First-principles data

Compound & Space group & System & Functional & Remark & Result \\
\hline
YHBrI & P6$_{3}$mc & -1% uniaxial strain along [0001] & RS-DDH & - & computed smallest direct gap 4.777 eV \\
Ba$_{2}$Pb$_{2}$P$_{2}$O & I4/mmm & - & WC & doubtful: it includes the strain energy of another functional's geometry & energy of formation -0.84 eV per atom \\